Formula & Symmetry & Case & Functional & Result \\
\hline
TaNb3C4 & Pmm2 & - & MACE-MPA-0 (machine-learned potential) & formation energy -0.5 eV/atom \\
Al2B2N2AsP & P3m1 & 1 + 1 superlattice & PBE & second-order elastic constant C33 354.2 GPa; second-order elastic constant C44 74.77 GPa \\
Mn3Fe3SnGe & P-6m2 & 1 + 1 superlattice & PBEsol & net magnetization 1.3 μB per atom \\
CdZnSSe & R3m & - & PET-OMAD-S (machine-learned potential) & formation energy -0.7 eV/atom \\